DFT results

- Cd2Cl12Ir2KRb (space group No. 5): LDA (remark: doubtful: it includes the strain energy of another functional's geometry) formation energy -1.35 eV per atom
- CCd2LaOs2 (space group No. 123): BLYP (remark: doubtful: it includes the strain energy of another functional's geometry) formation energy 0.05 eV per atom